First-principles data

HISS gives a near-interfacial H_i defect in a heterostructure of a-Al2O3 on bixbyite In2O3(001) (2.6 Å into the bixbyite In2O3 from interface 2, bonded to 1 O at charge +1, bonded to 1 In at charge -1) (remark: one site in one model; shallow levels aren't counted) a charge state q of lowest formation energy for EF from VBM to CBM of bixbyite In2O3 of 1 e.